Computed values

At the r2SCAN meta-GGA level, La<sub>2</sub>Fe<sub>3</sub>Sn<sub>5</sub> [Pmma] shows a ρ of 7.27 g/cm3, a signed distance to the hull of all other phases (positive above) of 48 meV per atom, an atomization energy per atom of 4.22 eV atom⁻¹ and a density of states at the Fermi level of 0.38 per eV per atom.
At the r2SCAN meta-GGA level, Ba<sub>8</sub>Mn<sub>8</sub>O<sub>21</sub> [C2] shows a ρ of 6.11 g/cm3, a signed distance to the hull of all other phases (positive above) of 46 meV per atom and an atomization energy per atom of 5.31 eV atom⁻¹.